* IrTi₄S₈ [C2/m]: r2SCAN volume-normalized absorption cross section of a small nanosphere in water (400–700 nm) 15 μm²/μm³, volume-normalized absorption cross section of a small nanosphere in water (700–1350 nm) 8.2 μm²/μm³
* Ag₅TeSe₂ [I4/mmm]: r²SCAN+rVV10 volume-normalized absorption cross section of a small nanosphere in water (400–700 nm) 13 μm²/μm³, volume-normalized absorption cross section of a small nanosphere in water (700–1350 nm) 7.0 μm²/μm³
* Zr₅HfC₄ [C2/m]: r2SCAN volume-normalized absorption cross section of a small nanosphere in water (400–700 nm) 16 μm²/μm³, volume-normalized absorption cross section of a small nanosphere in water (700–1350 nm) 6.0 μm²/μm³
* InPt₂LaSi [P4/nmm]: r2SCAN volume-normalized absorption cross section of a small nanosphere in water (400–700 nm) 22 μm²/μm³, volume-normalized absorption cross section of a small nanosphere in water (700–1350 nm) 8.2 μm²/μm³
* D03 GaFe₃: r2SCAN volume-normalized absorption cross section of a small nanosphere in water (400–700 nm) 17 μm²/μm³, volume-normalized absorption cross section of a small nanosphere in water (700–1350 nm) 6.3 μm²/μm³
* Ni₃MoCa₂P₄ [P-4m2]: r2SCAN volume-normalized absorption cross section of a small nanosphere in water (400–700 nm) 17 μm²/μm³, volume-normalized absorption cross section of a small nanosphere in water (700–1350 nm) 5.5 μm²/μm³
* ScCo2GeC [Cmcm]: r2SCAN volume-normalized absorption cross section of a small nanosphere in water (400–700 nm) 14 μm²/μm³, volume-normalized absorption cross section of a small nanosphere in water (700–1350 nm) 4.4 μm²/μm³
* ZnCuPdNi [F-43m]: r2SCAN volume-normalized absorption cross section of a small nanosphere in water (400–700 nm) 19 μm²/μm³, volume-normalized absorption cross section of a small nanosphere in water (700–1350 nm) 4.9 μm²/μm³
* InMg₂Ge [P2₁/m]: r2SCAN volume-normalized absorption cross section of a small nanosphere in water (400–700 nm) 8.8 μm²/μm³, volume-normalized absorption cross section of a small nanosphere in water (700–1350 nm) 3.9 μm²/μm³
* SnIn₃Rh₂Ca₂ [Cm]: r2SCAN volume-normalized absorption cross section of a small nanosphere in water (400–700 nm) 22 μm²/μm³, volume-normalized absorption cross section of a small nanosphere in water (700–1350 nm) 6.3 μm²/μm³
* Sn₃AuPd₄La₂ [P-4m2]: r2SCAN volume-normalized absorption cross section of a small nanosphere in water (400–700 nm) 24 μm²/μm³, volume-normalized absorption cross section of a small nanosphere in water (700–1350 nm) 7.3 μm²/μm³
* Pd₉Zr₂Mg [P4/mmm]: r2SCAN volume-normalized absorption cross section of a small nanosphere in water (400–700 nm) 9.7 μm²/μm³, volume-normalized absorption cross section of a small nanosphere in water (700–1350 nm) 2.8 μm²/μm³
* Ga₃Cu₄Ca₂ [Cmce]: r2SCAN volume-normalized absorption cross section of a small nanosphere in water (400–700 nm) 24 μm²/μm³, volume-normalized absorption cross section of a small nanosphere in water (700–1350 nm) 2.9 μm²/μm³
* AuCu₃Sr₄ [Pmm2]: r2SCAN volume-normalized absorption cross section of a small nanosphere in water (400–700 nm) 36 μm²/μm³, volume-normalized absorption cross section of a small nanosphere in water (700–1350 nm) 8.0 μm²/μm³
* ZrIrCu4 [F-43m]: r2SCAN volume-normalized absorption cross section of a small nanosphere in water (400–700 nm) 9.8 μm²/μm³, volume-normalized absorption cross section of a small nanosphere in water (700–1350 nm) 5.3 μm²/μm³
* SrHf4Se8 [R-3m]: r²SCAN+rVV10 volume-normalized absorption cross section of a small nanosphere in water (400–700 nm) 12 μm²/μm³, volume-normalized absorption cross section of a small nanosphere in water (700–1350 nm) 12 μm²/μm³